{"compound": "4H-SiC", "space_group": "P63mc", "system": "Cd on C's site, 4H polytype, hexagonal (h) C site, neutral, 2 unpaired electrons, 1e20 defects/cm³, averaged over directions", "method": "HSE06 (partly with r2SCAN force constants) + T-matrix and Boltzmann transport", "remark": "the same calculation in r2SCAN missed its lab check; leaves out scattering by the defect's spin or reorientation; from a small supercell, whose images affect the defect strongly", "lattice thermal conductivity at 300 K with defect scattering from the mass difference only [W m-1 K-1]": 168, "phonon thermal conductivity at 300 K with defect-induced force-constant changes but no mass difference [W m-1 K-1]": 182}
{"compound": "α-Al2O3", "space_group": "R-3c", "system": "Hf on Al's site, charge -1, no free-carrier scattering, 1e20 defects/cm³, averaged over directions", "method": "r2SCAN + T-matrix and Boltzmann transport", "remark": "this method missed its lab check on dopants that give free carriers; the defect's scattering is probably a little low; may not be converged in the phonon mesh", "κ_L (300 K, boundary MFP 20 nm) [W m-1 K-1]": 9.92, "κ_L (300 K, boundary MFP 100 nm) [W m-1 K-1]": 14.3, "κ_L (300 K, boundary MFP 1000 nm) [W m-1 K-1]": 19.4}